Calculations on Au₅AgCo (No. 160) with DFT (r2SCAN) yield a density of states within about 0.2 eV of the Fermi level of 0.371 states/eV per atom, a spin polarisation near the Fermi level of -28.73 % and a largest spin moment on one atom of 1.994 μB.
Calculations on WSe₂ (No. 187) ([112̄0], [11̄00] shear strain component = +1.8%) with r2SCAN+rVV10 (remark: doubtful) yield a mean electron mass of 0.53 m_e.
Calculations on HgKRbSb (No. 216) with PET-OMAD-S (machine-learned potential) yield an energy relative to the P-6m2 structure of 48.48 meV/atom.
Calculations on ordered Sn₂.₅Si₀.₅C₂ (No. 160) with rev-vdW-DF2 yield a density of states within about 0.2 eV of the Fermi level of 0.387 states/eV per atom.
Calculations on Au₂Mo (No. 63) with EAM (force field) yield a volume of 17.3 Å³/atom.
With DFT (PBEsol), we obtain for Cu2PbSe2Te (Imm2) an energy of formation of -0.12 eV/atom.
With v2-sregTM, we obtain for Al₈Ru₂Ni₃Rh₃ (No. 123) (+0.5% biaxial strain parallel to (001)) a calculated band gap of 0.00 eV.
With PET-OMAD-S (machine-learned potential), we obtain for ZnCd₃Te₂Se₂ (No. 8) (P1 site ordering, fraction of unlike pairs = 50%) a transverse speed of sound in a polycrystal of 1.680 km/s and an elastic Debye temperature of 182.0 K.
Calculations on Al₅NiCu₄ (No. 123) with hybrid DFT (HSE06) yield a density of states within about 0.2 eV of the Fermi level of 0.192 states/eV per atom.
With rVV10, we obtain for CO2 (P42/mnm) (at 1.5 GPa) (remark: doubtful: two programs disagree under rVV10) a hole mass (harmonic mean over directions) of 2.557 m_e.
Calculations on Mg₆Te₅Se (No. 12) (uniaxial [010] strain of -3.6%, laterally clamped) with DFT (PBEsol) yield a hole mass (harmonic mean over directions) of 0.304 m_e, an energy relative to the unstrained cell of 10.65 meV/atom and a uniaxial stress, positive in tension of -3.956 GPa.
Calculations on NpS₂ (No. 129) with mBEEF yield a net moment of 1.21 μB/atom.
With hybrid DFT (HSE06), we obtain for AlCuSSe (No. 24) (+1% biaxial strain parallel to (010)) a calculated smallest direct gap of 2.655 eV.
Calculations on Mo₂AgLuO₈ (No. 164) with DFT (PBEsol) (remark: doubtful) yield a mean electron mass of 2.09 m_e.
Calculations on GaNiCoTa (No. 216) (in the TaCoNiAl lattice) with DFT (r2SCAN) yield a net moment of 0.37 μB/atom.
Calculations on LiO₂Br (No. 138) (+2.4% (001) biaxial strain, out-of-plane dimension fixed) with r2SCAN+D3(BJ) yield an energy relative to the unstrained cell of 3.058 meV/atom and a mean in-plane stress, positive in tension of 1.843 GPa.
Calculations on SiCl₄ (No. 217) (under 0.5 GPa pressure) with HSE06+D3 yield a calculated smallest direct gap of 7.564 eV, a hole mass (harmonic mean over directions) of 2.100 m_e and a median energy of the optical transitions of 12.06 eV.
Calculations on ordered ScAs₀.₅Sb₀.₅ (No. 166) with DFT (PBEsol) yield a density of states within about 0.2 eV of the Fermi level of 0.199 states/eV per atom and a mean Fermi velocity of 6.664 10⁵ m/s.
Calculations on LaCa₃S₄ (No. 65) with PET-OMAD-S (machine-learned potential) yield a lowest optical phonon at the zone centre (negative if imaginary) of 102.5 cm⁻¹.
Calculations on AuPt₅ (No. 189) (in the Pt₅Cu lattice) with DFT (r2SCAN) yield a bulk modulus of 329 GPa.
Calculations on NiPdCo₆ (No. 25) with EAM (force field) yield a volume of 11.6 Å³/atom.
With r2SCAN0, we obtain for SnMg₆O₈ (No. 225) (-0.75% biaxial strain parallel to (001)) a calculated smallest direct gap of 6.847 eV.
Calculations on MoK₂OCl₅ (No. 107) with hybrid DFT (HSE06) yield a calculated band gap of 2.62 eV.
Calculations on Pt₄Hf₂Mg₂SbAs₃ (No. 5) (-1.6% biaxial strain parallel to (001)) with DFT (r2SCAN) yield an energy relative to the unstrained cell of 6.495 meV/atom and a mean in-plane stress, positive in tension of -3.417 GPa.
With r2SCAN-L, we obtain for SnNb₂S₆ (No. 12) a density of states within about 0.2 eV of the Fermi level of 0.457 states/eV per atom.
With SevenNet-0 (machine-learned potential), we obtain for Cr₇CaO₁₂ (No. 204) a lowest optical phonon at the zone centre (negative if imaginary) of -176.4 cm⁻¹.
Calculations on LuAsO₄ (No. 125) with hybrid DFT (HSE06) yield a calculated band gap of 5.04 eV.
Calculations on HfV2CrN4 (Cmmm) (on the lattice of TiV2CrN4) with PBEsol+DMFT yield a largest lasting moment of a d shell in the paramagnet of 1.704 μB and a largest instantaneous moment of a d shell of 2.365 μB.
With PET-OMat-S+D3(BJ) (machine-learned potential), we obtain for P₂S₂Se (No. 166) an energy of formation of 0.00 eV/atom.
Calculations on SnCdPb₂Te₄ (No. 160) with hybrid DFT (HSE06) yield a density of 7.458 g/cm³, a mean distance to the nearest neighbour of 3.147 Å, a lattice constant a of 4.508 Å, a lattice constant c of 43.86 Å and a mean distance from the Te site to its 6 nearest neighbours of 3.182 Å.
With PET-OMAD-S (machine-learned potential), we obtain for Al₃SbAs₂ (No. 164) a lowest optical phonon at the zone centre (negative if imaginary) of 64.56 cm⁻¹.
Calculations on Yb2Eu2Bi2O (I4/mmm) (+4.5% biaxial strain in the (001) plane) with MACE-MPA-0 (machine-learned potential) yield a volume of 29.8 Å³/atom.